Computed values

m-HfO2 (-111) slab in vacuum (P21/c, 6 cation layers), bare, doped with 1 Zr for Hf per 44 Å² cell, dopants in the outermost cation layer / r2SCAN+rVV10 (remark: this method missed its lab check) / segregation energy from the film's middle (negative if favorable) -0.162 eV per Zr